Within r2SCAN + transition-state theory, missing oxygen atom in amorphous In-Ga oxide with an In-to-Ga atomic ratio of 1:2 (180-atom model no. 4) (remark: a learned potential made the glass; not checked against measurements; corrected for the glass's own relaxation) is found to have an activation energy of diffusion for the defect in the +2 charge state, 100–400 °C of 1.05 eV and a log10 of the diffusion pre-exponential factor D_0 in cm²/s, charge state +2, 100 to 400 °C of -2.2.

Within ωB97M-V//r2SCAN+rVV10, AlCl3 adsorbed on Si(111), with one Cl on each top Si atom (coverage 0.87 per nm², intact) (remark: not checked against measurements; counts from the monomer, though the vapour can be largely dimers) is found to have an adsorbate binding energy E_b (more negative = stronger binding) of -0.41 eV.

An O atom (neighbours Ga at 1.85 Å (which has 4 O), Zn at 1.98 Å (4 O), Zn at 2.05 Å (3 O), Zn at 2.13 Å (3 O); 3.21 Å from the defect) at an O vacancy (charge +1; the missing O was bonded to 1 Ga and 3 Zn; nearest metals Zn at 2.0 Å, Zn at 2.1 Å, Zn at 2.3 Å, Zn at 3.0 Å and Ga at 3.0 Å) in a-GaZnO (Ga:Zn = 1:2) was studied in LAK on r2SCAN geometries (remark: a learned potential made the glass; this form is never the stable one in HSE06), where its N_s↑ − N_s↓ in the atom's PAW sphere equals 0.005 electrons and its l = 1 projected spin population in the atom's PAW augmentation sphere equals 0.058 electrons.

substitutional F at the O site in a-InGaZnO with In:Ga:Zn = 2:1:1 (4-fold O site, pre-defect In–O distances 2.10/2.17/2.19/2.38 Å) was studied in HISS (remark: a learned potential made the glass; not checked against measurements; one site in one model; the ion has left its site, so it's more like an interstitial near a neutral vacancy), where its (+/-) transition level below the conduction band equals -0.44 eV.

A platinum substitutional on aluminum in corundum (Al2O3) (+1 charge state, 1 × 10²⁰ defects per cm³, at 300 K within the relaxation time approximation, excluding scattering by free carriers) was studied in HSE06 (partly with r2SCAN force constants) + T-matrix and Boltzmann transport (remark: the same calculation in r2SCAN missed its lab check on dopants that give free carriers; the defect's scattering is probably a little low), where its phonon frequency at 50% cumulative lattice thermal conductivity equals 4.7 THz and its phonon mean-free-path threshold below which 50% of heat conduction occurs equals 26 nm.

A free-standing (110) slab, 1.05 nm thick, of RuAl [Pm-3m] (5 atomic planes, ordered array of 7.9 H adatoms per nm² on the upper surface) was studied in RPBE on rescaled r2SCAN geometries (remark: not checked against measurements), where its hydrogen adsorption energy ΔE_ads per adatom (referenced to ½ H2, negative if favorable, without zero-point correction) equals -0.59 eV.

A C atom (in C12H29HfN3; bonded to 3 H and C; one of 6 alike) of the adsorbed product of the step O-Hf(NEt2)3* + H → O-Hf(NEt2)2(NEtCHMe)* + H2 (earlier: Hf(NEt2)4 binds at O-H and loses NEt2 as HNEt2) on (101) surface of α-cristobalite SiO2 with a single-silanol density of 4.9 nm⁻² (coverage = 0.61/nm2) was studied in PBEsol ΔSCF on r2SCAN+rVV10 geometries (remark: its lab check passed, but had no case like this; the product may have lower forms), where its C 1s binding energy (referenced to the vacuum level of the adsorbate-free surface, calibrated to one measured line) equals 289.91 eV.

Within r2SCAN+rVV10, Ca-doped SrTiO3 perovskite (4 Ca replacing Sr per 8 f.u.) (single SQS, (110) film under +2% biaxial strain, space group P1) (remark: not checked against measurements; the perovskite cell's tilts and polarity may come from its cation order; for one orientation of the dopants) is found to have an energy of the strained cell relative to the stress-free cell of 57.7 meV per formula unit.

gaseous RhCp(CO)2 (name: dicarbonyl(cyclopentadienyl)rhodium) was studied in binary-encounter-Bethe (BEB) theory on Hartree-Fock orbitals with an ωB97M-V threshold (remark: not checked against measurements; Hartree-Fock's electronic state may differ from DFT's), where its maximum total electron-impact ionization cross section equals 20.3 Å² and its E(σ_max) for electron-impact ionization equals 83 eV.

A copper interstitial defect in GaAs (each chemical potential set to the energy per atom of the pure element) was studied in rev-vdW-DF2 with HSE06 band edges (remark: a lower state may be missing; not checked against measurements), where its defect formation enthalpy with the Fermi energy at midgap equals 1.67 eV and its stable charge state q at midgap E_F equals 1 e.

Within HSE06 on r2SCAN+rVV10 geometries, Ti-substituted Pbca HfO2 (antipolar orthorhombic), Ti/(all cations) = 6.25% (on a (111) polar-phase template at +3% epitaxial strain, in its own energetically favored orientation, one Hf30Ti2O64 quasirandom configuration) (remark: not checked against measurements) is found to have a theoretical VBM–CBM gap (counting any defect levels) of 4.48 eV.

the polar Pca2₁ phase of Hf0.5Zr0.5O2 with 3.12 cat.% Ca and compensating vacancies on 1.56% of O sites (on a (001) polar-phase template at +3% epitaxial strain, in its own energetically favored orientation, one Zr16Hf15CaO63 quasirandom configuration) was studied in r2SCAN+rVV10, where its effective coordination of O atoms equals 3.3 and its mean bond length around O equals 2.146 Å.

Within DFT-r2SCAN, monoclinic (P21/c) ZrO2 with Sc on 6.25% of the cation sites and F on 3.12% of the anion sites (stress-free, one quasi-random Zr30Sc2O62F2 cell) (remark: not checked against measurements) is found to have an energy above the polar orthorhombic phase (Pca2_1) of -48.5 meV per formula unit.

Substitutional ruthenium in alpha-Co was studied in DFT-PBEsol, where its on-site magnetic moment of the solute equals 0.2 μB and its change in total magnetic moment due to the defect equals -2.4 μB.

Pca2₁ HfO2 with 6.25% Ce on the cation sites ((001)-oriented film at -2% biaxial strain, single Hf30Ce2O64 special quasirandom structure) was studied in DFT-r2SCAN (remark: not checked against measurements), where its a-axis lattice parameter equals 5.163 Å, its b-axis length equals 4.957 Å and its unit-cell edge c equals 5.157 Å.

Within HSE06 at r2SCAN's lattice, a nitrogen substitutional on oxygen neighboring a strontium substitutional on hafnium in baddeleyite-type HfO2 (charge +3, at a 3-fold site of O, C1 symmetry, local vibrational mode: the 2nd highest of 2, mainly a stretch of O-N) (remark: its lab check passed, but had no case like this) is found to have a harmonic frequency ω of 1323 1/cm.

Within DFT-r2SCAN, an In atom (with a share of the trapped electrons; neighbours O at 2.14, 2.18, 2.22, 2.23 and 2.40 Å; nearest metal Ga at 3.06 Å; 1.94 Å from the defect) at an O vacancy (charge 0; the missing O was bonded to 2 In, 1 Ga and 1 Zn; nearest metals Ga at 1.5 Å, In at 1.9 Å, Zn at 2.0 Å, In at 2.6 Å and Ga at 3.0 Å) in amorphous In-Ga-Zn oxide (In:Ga:Zn = 3:1:2) (remark: not checked against measurements; a learned potential made the glass; with the core hole its sign may differ) is found to have an In 1s binding energy shift in the initial-state approximation, relative to the In mean in the pristine film of 0.07 eV and an initial-state In 1s core-level binding energy shift relative to the same atom in the defect-free structure of 0.41 eV.

Substitutional chromium in Mo was studied in DFT-PBEsol (remark: this method missed its lab check), where its isotropic elastic dipole (positive for lattice expansion) equals -6.5 eV.

Within r2SCAN+rVV10, an inhibitor layer of butylamine (bound by BuNH2 → C4H10N* + ½ H2) on bare tungsten(110) (supercell area of 1.48 nm²) (remark: this method missed its lab check on layers' densities and losses; this form may be reached only by further steps) is found to have a reaction energy per newly adsorbed molecule as the surface density rises from 4 to 4.7 molecules/nm² of -1.37 eV, a reaction energy per newly adsorbed molecule as the surface density rises from 4.7 to 5.4 molecules/nm² of -1.46 eV, a reaction energy per newly adsorbed molecule as the surface density rises from 5.4 to 6.1 molecules/nm² of -0.90 eV and a reaction energy per newly adsorbed molecule as the surface density rises from 6.1 to 6.7 molecules/nm² of 1.07 eV.

Within HISS, an O vacancy decorated with NH near the interface of amorphous Al2O3 on amorphous InGa3Zn2O8 (0.3 angstroms inside the InGa3Zn2O8 (amorphous) from interface 1) (remark: one site in one model; the passivant doesn't stay bonded at the defect; not checked against measurements) is found to have a free-radical NH binding energy (positive for binding), total charge +1 unchanged of 3.35 eV.

A Si atom (bonded to 2 O at 1.62 to 1.64 Å and 2 Si at 2.33 to 2.37 Å; 0.2 Å into the amorphous SiO2 from the interface) in a stack of SiO2/relaxed Si0.5Ge0.5(001) was studied in PBEsol ΔSCF on HSE06 geometries (remark: atoms' shifts narrowly missed their lab check; one small model of the interface; the alloy is an ordered stand-in; the frozen core made Si's shifts 12% too large in test molecules; includes this model's interface dipole), where its Si 2p core-level shift with respect to the mean binding energy in the Si0.5Ge0.5 interior equals 1.37 eV, its initial-state Si 2p CLS (vs. Si0.5Ge0.5 interior average) equals 0.52 eV and its core-hole screening contribution to the Si 2p shift with respect to the average line in the interior of the Si0.5Ge0.5 equals 0.85 eV.

TiRuP [P-62m] (r²SCAN geometry) was studied in HSE06 + Boltzmann transport with a constant mean free path (remark: not checked against measurements), where its orbital contribution to the transverse MR ratio (3-axis avg., B·λ = 100 T·nm) equals 0.59 %, its orbital contribution to the transverse MR ratio (3-axis avg., B·λ = 1000 T·nm) equals 18 %, its three-axis-averaged longitudinal orbital magnetoresistance at Bλ = 100 T·nm equals 0.22 % and its three-axis-averaged longitudinal orbital magnetoresistance at Bλ = 1000 T·nm equals 6.3 %.

Within ωB97M-V/SMD//B3LYP-D4, aqueous [Al(OH)3-OSi(OH)3]⁻ (reactant state, dash marks the bond to be attacked) (remark: continuum solvation is poor at so high a charge) is found to have an Al-O Wiberg bond order (bond to the leaving group) of 0.53, an intrinsic atomic orbital partial charge on the central aluminum atom of 1.51 e, an IAO atomic charge on the departing O atom of -1.09 e, a highest occupied orbital eigenvalue ε_H of -10.406 eV and a LUMO level (possibly a diffuse orbital) of 0.567 eV.

the fifth transition state in the aqueous cleavage of the Ge-O bond of Ge(OH)2F-OGe(OH)3 (a cluster model of GeO2) by HF (3 further explicit waters, etchant at 1 mol/L, associative path; at this point: H transfer) was studied in ωB97M-V/SMD//B3LYP-D4, where its Ge-O Wiberg bond order (bond to the leaving group) equals 0.49, its intrinsic atomic orbital partial charge on the central germanium atom equals 1.77 e and its IAO atomic charge on the departing O atom equals -0.84 e.